r2SCAN+SOC run on Y8NSe3S3 (R-3m), neutral Se-site vacancy (VSe), 30-site supercell, all Δμ = 0 relative to the elemental phases (remark: doubtful: it includes the strain energy of another functional's geometry) finished: formation energy = 4.3 eV
r2SCAN+D3(BJ)-ATM run on La2Pd4As3P (P-4m2), neutral Pd-site vacancy (VPd) (site 2 of 3), 40-site supercell, all Δμ = 0 relative to the elemental phases finished: formation energy = 1.1 eV